DFT results

The reaction Ru(tmm)(CO)3 → Ru(tmm)(CO)2* + CO (Ru(tmm)(CO)3 = tricarbonyl(trimethylenemethane)ruthenium) on amorphous Si3N4 functionalized with fluorine at 4.3 atoms/nm² and NH at 4.3 groups/nm² (surface cell area 1.16 nm², p = 10 Pa) was studied in transition-state theory on r2SCAN+rVV10 (remark: not checked against measurements; its edge-sharing tetrahedra may be unusually reactive; one patch of a glass that a learned potential made; the slab has a lower form; with estimated vibrations), where its EA (Arrhenius) for volatile product desorption at 250 °C equals 0.13 eV, its log₁₀ of the Arrhenius prefactor for desorption of the gaseous reaction product, in s⁻¹, at 250 °C equals 13.3 and its log10 of the rate coefficient for desorption of the gaseous product in s⁻¹ at 250 °C equals 12.1. The reaction [CH3O3S]* + Hf(NMe2)4 → NMe2* + [CH3O3S]Hf(NMe2)3 (Hf(NMe2)4 = tetrakis(dimethylamido)hafnium) at a full inhibitor layer of methanesulfonic acid (bound by MeSO3H + OH* → CH3SO3* + H2O; 3.4 per nm²) on amorphous SiO2 with 4.1 OH per nm² (1.45 nm² cell, gas at 10 Pa) was studied in transition-state theory on ωB97M-V//r2SCAN+rVV10 (remark: not checked against measurements; one patch of a glass that a learned potential made; the separated products may be too high; the slab has a lower form; with estimated vibrations), where its EA (Arrhenius) for volatile product desorption at 250 °C equals 0.97 eV and its log10 of the rate coefficient for desorption of the gaseous product in s⁻¹ at 250 °C equals 11.8. The reaction OH* + Hthd → thd* + H2O (Hthd = 2,2,6,6-tetramethyl-3,5-heptanedione (enol)) on amorphous HfO2 with 6.7 OH per nm² (2.39 nm² cell, gas at 10 Pa) was studied in transition-state theory on r2SCAN+rVV10 (remark: not checked against measurements; one patch of a glass that a learned potential made; other bonds change too; with estimated vibrations), where its EA (Arrhenius) for volatile product desorption at 250 °C equals 0.82 eV, its log₁₀ of the Arrhenius prefactor for desorption of the gaseous reaction product, in s⁻¹, at 250 °C equals 15.7 and its log10 of the rate coefficient for desorption of the gaseous product in s⁻¹ at 250 °C equals 7.8.